Q: What does r²SCAN give for KMg4PAs2 (space group P4/mmm)?
A: The V/N is 24.7 Å3/atom.

Q: What does DFT-LDA give for ZrPd2Co (space group P4/mmm)?
A: The ΔEf is -0.59 eV atom⁻¹.